LAK gives rhombohedral HgNa₂K₂As₂ (space group #166) a mean atomic volume of 34 A^3/atom.